When GeZrO4 in P-4m2 is calculated with r2SCAN meta-GGA, the heat of formation is -2.49 eV/atom.

When Y3O4Cl in P4/mmm is calculated with MACE-MPA-0 (machine-learned potential), the heat of formation is -3.36 eV/atom.

When SnGe in P3m1 is calculated with DFT (PBEsol), the heat of formation is 0.08 eV/atom.

We ran DFT-LDA on AgInCuSn in Pm and found that its heat of formation is 0.04 eV/atom.